compound	system	method	remark	stable charge state q for EF anywhere in the GaN band gap [e]
V_N carrying 2 extra F atoms near the Al2SiO5/GaN(0001) heterointerface	depth 1.5 Å in the GaN, Ga-polar (0001) face against Al2SiO5, interface 1	HISS	one site in one model; shallow levels aren't counted	1
N dangling bond backed by two Si and one Ga, with the N replaced by Se, near the Si3N4/polar GaN interfaces	Ga-face (0001) GaN/a-Si3N4 interface 1, 1.4 Å into the Si3N4	r²SCAN	one site in one model; shallow levels aren't counted	0.00